Ba2Cu2O3, (100) film, about 13 Å thick (on the ordered crystal's own axes), with Pb for the outermost Ba / HISS / calculated energy gap: 2.3 eV